Calculated properties

When the initial uptake of RuO4 after the inhibitor hexafluoroacetylacetone (enol) (100 Pa; a full layer wherever it stays) on bare Ru(0001) vs. methylated amorphous SiO2 standing in for SiOCH, σ(Si-CH3) = 2.8 nm⁻², σ(OH) = 1.4 nm⁻² (precursor partial pressure 10 Pa) is calculated with transition-state theory on r2SCAN+rVV10 (no better than guessing on published processes) (remark: this method missed its lab check on sticking probabilities; first steps on ideal surfaces, not a film's selectivity; one patch of a glass that a learned potential made; the slab may have a lower form; this approach missed its lab check on selectivity; uptake on Ru(0001) is rough; uptake on SiOCH may be too low), the log10 of the uptake selectivity for Ru(0001) over SiOCH (ratio of rates) at 150 °C is 5.8, the log10 of the uptake selectivity for Ru(0001) over SiOCH (ratio of rates) at 250 °C is 4.8 and the log10 of the uptake selectivity for Ru(0001) over SiOCH (ratio of rates) at 350 °C is 4.1.